{"formula": "amorphous In-Ga-Zn oxide (In:Ga:Zn = 1:1:2)", "case": "hydroxyl's H at interstitial H (charge -1; with two electrons trapped on metals)", "xc": "LAK on r²SCAN geometries", "remark": "such values missed their lab check, which had only other elements; a learned potential made the glass; some sites may ionize in a larger cell; some sites aren't minima in HSE06; most sites include a lasting rearrangement of the glass; most sites are probably less stable than at charge +1", "average absolute value of C_Q(²H) across 21 sites [MHz]": 0.246, "²H C_Q magnitude (min. of 21 sites) [MHz]": 0.123, "largest absolute ²H quadrupole coupling constant C_Q among 21 sites [MHz]": 0.304, "SD (1σ) of abs(C_Q) for ²H over 21 sites [MHz]": 0.051, "size of the quadrupole coupling C_Q of ²H (mean over the 4 sites where its O is bonded to 1 In, 1 Ga and 1 Zn) [MHz]": 0.214, "²H C_Q magnitude (mean of the 9 sites on O bonded to 1 In and 2 Zn) [MHz]": 0.251}
{"formula": "amorphous multicomponent oxide with In, Ga and Zn cations in a mole ratio of 1:3:6", "case": "H on metal at an O vacancy holding two H (charge +2)", "xc": "LAK on r²SCAN geometries", "remark": "such values missed their lab check, which had only other elements; a learned potential made the glass; some sites aren't minima in HSE06; some sites include a lasting rearrangement of the glass", "average absolute value of C_Q(²H) across 4 sites [MHz]": 0.066, "²H C_Q magnitude (min. of 4 sites) [MHz]": 0.039, "largest absolute ²H quadrupole coupling constant C_Q among 4 sites [MHz]": 0.082, "SD (1σ) of abs(C_Q) for ²H over 4 sites [MHz]": 0.019}
{"formula": "low-density amorphous InGaZnO4 (5.24 g/cm³)", "case": "hydroxyl's H at interstitial H (charge -1; with two electrons trapped on metals)", "xc": "HSE06 on r²SCAN geometries", "remark": "such values missed their lab check, which had only other elements; a learned potential made the glass; some sites may ionize in a larger cell; some sites aren't minima in HSE06; most sites include a lasting rearrangement of the glass; most sites are probably less stable than at charge +1", "average absolute value of C_Q(²H) across 32 sites [MHz]": 0.265, "²H C_Q magnitude (min. of 32 sites) [MHz]": 0.168, "largest absolute ²H quadrupole coupling constant C_Q among 32 sites [MHz]": 0.319, "SD (1σ) of abs(C_Q) for ²H over 32 sites [MHz]": 0.042, "²H C_Q magnitude (mean of the 3 sites on O bonded to 1 Ga and 1 Zn) [MHz]": 0.270, "²H C_Q magnitude (mean of the 6 sites on O bonded to 2 In and 1 Zn) [MHz]": 0.291}
{"formula": "amorphous In-Zn oxide (In:Zn = 2:1)", "case": "hydroxyl's H at interstitial H (charge -1; with two electrons trapped on metals)", "xc": "r2SCAN", "remark": "such values missed their lab check, which had only other elements; a learned potential made the glass; most sites may ionize in a larger cell; some sites aren't minima in HSE06; most sites include a lasting rearrangement of the glass; most sites are probably less stable than at charge +1", "average absolute value of C_Q(²H) across 8 sites [MHz]": 0.243, "²H C_Q magnitude (min. of 8 sites) [MHz]": 0.196, "largest absolute ²H quadrupole coupling constant C_Q among 8 sites [MHz]": 0.292, "SD (1σ) of abs(C_Q) for ²H over 8 sites [MHz]": 0.031}
{"formula": "amorphous multicomponent oxide with In, Ga and Zn cations in a mole ratio of 3:1:1", "case": "H on metal at interstitial H (charge -1)", "xc": "HSE06 on r²SCAN geometries", "remark": "such values missed their lab check, which had only other elements; a learned potential made the glass; most sites include a lasting rearrangement of the glass; most sites probably have a lower form", "size of the quadrupole coupling C_Q of ²H (mean over the 4 sites where it's bonded to 1 In and 1 Zn) [MHz]": 0.051}
{"formula": "indium zinc oxide (amorphous, 1 In per 5 Zn)", "case": "H on metal at an O vacancy holding two H (charge 0)", "xc": "LAK on r²SCAN geometries", "remark": "such values missed their lab check, which had only other elements; a learned potential made the glass", "average absolute value of C_Q(²H) across 4 sites [MHz]": 0.067, "²H C_Q magnitude (min. of 4 sites) [MHz]": 0.054, "largest absolute ²H quadrupole coupling constant C_Q among 4 sites [MHz]": 0.088, "SD (1σ) of abs(C_Q) for ²H over 4 sites [MHz]": 0.015}
{"formula": "amorphous In-Ga-Zn oxide (In:Ga:Zn = 10:1:1)", "case": "hydroxyl's H at interstitial H (charge +1)", "xc": "r2SCAN", "remark": "such values missed their lab check, which had only other elements; a learned potential made the glass; some sites aren't minima in HSE06; some sites include a lasting rearrangement of the glass", "size of the quadrupole coupling C_Q of ²H (mean over the 7 sites where its O is bonded to 3 In) [MHz]": 0.227}
{"formula": "amorphous multicomponent oxide with In, Ga and Zn cations in a mole ratio of 2:1:3", "case": "H on metal at an O vacancy holding one H (charge +1)", "xc": "LAK on r²SCAN geometries", "remark": "such values missed their lab check, which had only other elements; a learned potential made the glass", "average absolute value of C_Q(²H) across 6 sites [MHz]": 0.054, "²H C_Q magnitude (min. of 6 sites) [MHz]": 0.037, "largest absolute ²H quadrupole coupling constant C_Q among 6 sites [MHz]": 0.068, "SD (1σ) of abs(C_Q) for ²H over 6 sites [MHz]": 0.013}
{"formula": "amorphous multicomponent oxide with In, Ga and Zn cations in a mole ratio of 3:1:2", "case": "hydroxyl's H at an O vacancy holding two H (charge +2)", "xc": "LAK on r²SCAN geometries", "remark": "such values missed their lab check, which had only other elements; a learned potential made the glass; some sites include a lasting rearrangement of the glass", "average absolute value of C_Q(²H) across 5 sites [MHz]": 0.224, "²H C_Q magnitude (min. of 5 sites) [MHz]": 0.136, "largest absolute ²H quadrupole coupling constant C_Q among 5 sites [MHz]": 0.304, "SD (1σ) of abs(C_Q) for ²H over 5 sites [MHz]": 0.068}
{"formula": "amorphous multicomponent oxide with In, Ga and Zn cations in a mole ratio of 2:1:1", "case": "H on metal at interstitial H (charge -1)", "xc": "r2SCAN", "remark": "such values missed their lab check, which had only other elements; a learned potential made the glass; some sites include a lasting rearrangement of the glass; most sites probably have a lower form", "average absolute value of C_Q(²H) across 27 sites [MHz]": 0.059, "²H C_Q magnitude (min. of 27 sites) [MHz]": 0.030, "largest absolute ²H quadrupole coupling constant C_Q among 27 sites [MHz]": 0.083, "SD (1σ) of abs(C_Q) for ²H over 27 sites [MHz]": 0.016, "size of the quadrupole coupling C_Q of ²H (mean over the 3 sites where it's bonded to 1 In) [MHz]": 0.056, "size of the quadrupole coupling C_Q of ²H (mean over the 5 sites where it's bonded to 2 In) [MHz]": 0.061}
{"formula": "amorphous In2O3", "case": "hydroxyl's H at an O vacancy holding two H (charge +2)", "xc": "r2SCAN", "remark": "such values missed their lab check, which had only other elements; a learned potential made the glass", "average absolute value of C_Q(²H) across 4 sites [MHz]": 0.273, "²H C_Q magnitude (min. of 4 sites) [MHz]": 0.257, "largest absolute ²H quadrupole coupling constant C_Q among 4 sites [MHz]": 0.288, "SD (1σ) of abs(C_Q) for ²H over 4 sites [MHz]": 0.015}
{"formula": "amorphous multicomponent oxide with In, Ga and Zn cations in a mole ratio of 5:1:6", "case": "H on metal at an O vacancy holding one H (charge +1)", "xc": "HSE06 on r²SCAN geometries", "remark": "such values missed their lab check, which had only other elements; a learned potential made the glass; some sites include a lasting rearrangement of the glass", "average absolute value of C_Q(²H) across 12 sites [MHz]": 0.056, "²H C_Q magnitude (min. of 12 sites) [MHz]": 0.036, "largest absolute ²H quadrupole coupling constant C_Q among 12 sites [MHz]": 0.082, "SD (1σ) of abs(C_Q) for ²H over 12 sites [MHz]": 0.013}
{"formula": "amorphous multicomponent oxide with In, Ga and Zn cations in a mole ratio of 2:2:1", "case": "H on metal at interstitial H (charge -1)", "xc": "LAK on r²SCAN geometries", "remark": "such values missed their lab check, which had only other elements; a learned potential made the glass; some sites aren't minima in HSE06; some sites include a lasting rearrangement of the glass; most sites probably have a lower form", "average absolute value of C_Q(²H) across 32 sites [MHz]": 0.058, "²H C_Q magnitude (min. of 32 sites) [MHz]": 0.014, "largest absolute ²H quadrupole coupling constant C_Q among 32 sites [MHz]": 0.089, "SD (1σ) of abs(C_Q) for ²H over 32 sites [MHz]": 0.017, "size of the quadrupole coupling C_Q of ²H (mean over the 4 sites where it's bonded to 1 Ga) [MHz]": 0.078, "size of the quadrupole coupling C_Q of ²H (mean over the 3 sites where it's bonded to 1 Ga and 1 Zn) [MHz]": 0.059}
{"formula": "amorphous Ga2O3", "case": "hydroxyl's H at interstitial H (charge -1; with two electrons trapped on metals)", "xc": "LAK on r²SCAN geometries", "remark": "such values missed their lab check, which had only other elements; a learned potential made the glass; most sites include a lasting rearrangement of the glass; most sites are probably less stable than at charge +1", "average absolute value of C_Q(²H) across 16 sites [MHz]": 0.232, "²H C_Q magnitude (min. of 16 sites) [MHz]": 0.112, "largest absolute ²H quadrupole coupling constant C_Q among 16 sites [MHz]": 0.308, "SD (1σ) of abs(C_Q) for ²H over 16 sites [MHz]": 0.054}
{"formula": "amorphous multicomponent oxide with In, Ga and Zn cations in a mole ratio of 1:1:4", "case": "H on metal at interstitial H (charge -1)", "xc": "r2SCAN", "remark": "such values missed their lab check, which had only other elements; a learned potential made the glass; some sites include a lasting rearrangement of the glass; most sites probably have a lower form", "average absolute value of C_Q(²H) across 16 sites [MHz]": 0.060, "²H C_Q magnitude (min. of 16 sites) [MHz]": 0.033, "largest absolute ²H quadrupole coupling constant C_Q among 16 sites [MHz]": 0.084, "SD (1σ) of abs(C_Q) for ²H over 16 sites [MHz]": 0.015, "size of the quadrupole coupling C_Q of ²H (mean over the 3 sites where it's bonded to 1 In and 1 Zn) [MHz]": 0.056, "size of the quadrupole coupling C_Q of ²H (mean over the 6 sites where it's bonded to 2 Zn) [MHz]": 0.052}
{"formula": "amorphous multicomponent oxide with In, Ga and Zn cations in a mole ratio of 4:1:1", "case": "hydroxyl's H at an O vacancy holding two H (charge +2)", "xc": "HSE06 on r²SCAN geometries", "remark": "such values missed their lab check, which had only other elements; a learned potential made the glass; some sites include a lasting rearrangement of the glass", "average absolute value of C_Q(²H) across 4 sites [MHz]": 0.217, "²H C_Q magnitude (min. of 4 sites) [MHz]": 0.165, "largest absolute ²H quadrupole coupling constant C_Q among 4 sites [MHz]": 0.284, "SD (1σ) of abs(C_Q) for ²H over 4 sites [MHz]": 0.055}
{"formula": "indium gallium oxide (amorphous, 1 In per 5 Ga)", "case": "hydroxyl's H at interstitial H (charge -1; with two electrons trapped on metals)", "xc": "r2SCAN", "remark": "such values missed their lab check, which had only other elements; a learned potential made the glass; some sites include a lasting rearrangement of the glass; most sites are probably less stable than at charge +1", "average absolute value of C_Q(²H) across 8 sites [MHz]": 0.232, "²H C_Q magnitude (min. of 8 sites) [MHz]": 0.153, "largest absolute ²H quadrupole coupling constant C_Q among 8 sites [MHz]": 0.304, "SD (1σ) of abs(C_Q) for ²H over 8 sites [MHz]": 0.050}
{"formula": "indium zinc oxide (amorphous, 1 In per 1 Zn)", "case": "hydroxyl's H at an O vacancy holding two H (charge +2)", "xc": "LAK on r²SCAN geometries", "remark": "such values missed their lab check, which had only other elements; a learned potential made the glass; some sites aren't minima in HSE06", "average absolute value of C_Q(²H) across 4 sites [MHz]": 0.223, "²H C_Q magnitude (min. of 4 sites) [MHz]": 0.163, "largest absolute ²H quadrupole coupling constant C_Q among 4 sites [MHz]": 0.263, "SD (1σ) of abs(C_Q) for ²H over 4 sites [MHz]": 0.044}
{"formula": "amorphous In-Ga-Zn oxide (In:Ga:Zn = 3:2:1)", "case": "H on metal at an O vacancy holding two H (charge 0)", "xc": "r2SCAN", "remark": "such values missed their lab check, which had only other elements; a learned potential made the glass", "average absolute value of C_Q(²H) across 4 sites [MHz]": 0.065, "²H C_Q magnitude (min. of 4 sites) [MHz]": 0.057, "largest absolute ²H quadrupole coupling constant C_Q among 4 sites [MHz]": 0.078, "SD (1σ) of abs(C_Q) for ²H over 4 sites [MHz]": 0.009}
{"formula": "gallium zinc oxide (amorphous, 1 Ga per 1 Zn)", "case": "H on metal at an O vacancy holding two H (charge 0)", "xc": "r2SCAN", "remark": "such values missed their lab check, which had only other elements; a learned potential made the glass", "average absolute value of C_Q(²H) across 4 sites [MHz]": 0.060, "²H C_Q magnitude (min. of 4 sites) [MHz]": 0.042, "largest absolute ²H quadrupole coupling constant C_Q among 4 sites [MHz]": 0.081, "SD (1σ) of abs(C_Q) for ²H over 4 sites [MHz]": 0.019}
{"formula": "amorphous multicomponent oxide with In, Ga and Zn cations in a mole ratio of 1:3:2", "case": "hydroxyl's H at interstitial H (charge +1)", "xc": "LAK on r²SCAN geometries", "remark": "such values missed their lab check, which had only other elements; a learned potential made the glass", "²H C_Q magnitude (mean of the 3 sites on O bonded to 1 In and 2 Zn) [MHz]": 0.254}
{"formula": "amorphous In-Ga oxide (In:Ga = 1:1)", "case": "H on metal at interstitial H (charge -1)", "xc": "LAK on r²SCAN geometries", "remark": "such values missed their lab check, which had only other elements; a learned potential made the glass; some sites include a lasting rearrangement of the glass; most sites probably have a lower form", "average absolute value of C_Q(²H) across 16 sites [MHz]": 0.073, "²H C_Q magnitude (min. of 16 sites) [MHz]": 0.043, "largest absolute ²H quadrupole coupling constant C_Q among 16 sites [MHz]": 0.109, "SD (1σ) of abs(C_Q) for ²H over 16 sites [MHz]": 0.021, "size of the quadrupole coupling C_Q of ²H (mean over the 3 sites where it's bonded to 2 In) [MHz]": 0.060, "size of the quadrupole coupling C_Q of ²H (mean over the 8 sites where it's bonded to 1 In and 1 Ga) [MHz]": 0.084}
{"formula": "amorphous In-Ga-Zn oxide (In:Ga:Zn = 4:2:3)", "case": "H on metal at interstitial H (charge -1)", "xc": "r2SCAN", "remark": "such values missed their lab check, which had only other elements; a learned potential made the glass; some sites include a lasting rearrangement of the glass; most sites probably have a lower form", "average absolute value of C_Q(²H) across 23 sites [MHz]": 0.056, "²H C_Q magnitude (min. of 23 sites) [MHz]": 0.033, "largest absolute ²H quadrupole coupling constant C_Q among 23 sites [MHz]": 0.074, "SD (1σ) of abs(C_Q) for ²H over 23 sites [MHz]": 0.012, "size of the quadrupole coupling C_Q of ²H (mean over the 8 sites where it's bonded to 2 In) [MHz]": 0.057, "size of the quadrupole coupling C_Q of ²H (mean over the 5 sites where it's bonded to 1 In and 1 Zn) [MHz]": 0.064}
{"formula": "amorphous In-Zn oxide (In:Zn = 1:3)", "case": "hydroxyl's H at interstitial H (charge +1)", "xc": "HSE06 on r²SCAN geometries", "remark": "such values missed their lab check, which had only other elements; a learned potential made the glass; some sites include a lasting rearrangement of the glass", "average absolute value of C_Q(²H) across 15 sites [MHz]": 0.220, "²H C_Q magnitude (min. of 15 sites) [MHz]": 0.136, "largest absolute ²H quadrupole coupling constant C_Q among 15 sites [MHz]": 0.298, "SD (1σ) of abs(C_Q) for ²H over 15 sites [MHz]": 0.051, "²H C_Q magnitude (mean of the 3 sites on O bonded to 1 In and 2 Zn) [MHz]": 0.255, "size of the quadrupole coupling C_Q of ²H (mean over the 9 sites where its O is bonded to 3 Zn) [MHz]": 0.215}
{"formula": "gallium zinc oxide (amorphous, 1 Ga per 2 Zn)", "case": "hydroxyl's H at interstitial H (charge +1)", "xc": "r2SCAN", "remark": "such values missed their lab check, which had only other elements; a learned potential made the glass; most sites include a lasting rearrangement of the glass", "average absolute value of C_Q(²H) across 8 sites [MHz]": 0.255, "²H C_Q magnitude (min. of 8 sites) [MHz]": 0.187, "largest absolute ²H quadrupole coupling constant C_Q among 8 sites [MHz]": 0.288, "SD (1σ) of abs(C_Q) for ²H over 8 sites [MHz]": 0.036}